DFT results

[HSE06+D3(BJ)//r2SCAN+rVV10] Cu_6/α-Al2O3(0001) (fluorinated surface, 15.3 bridging F nm⁻²), most stable configuration found, no reaction with the surface (remark: the same calculation in r2SCAN+rVV10 missed its lab check): cluster binding energy per atom vs. separated adatoms on the surface (positive = bound) = 1.59 eV, per-atom atomisation energy of the adsorbed cluster into gas-phase atoms, leaving the clean slab = 1.82 eV, splitting energy into 4-atom + 2-atom adsorbed clusters = 2.61 eV